{"formula": "rhombohedral K₃B₆O₁₀Cl (KBOC)", "sg": "R3m", "xc": "HSE06+D3", "theoretical E_gap [eV]": 7.02}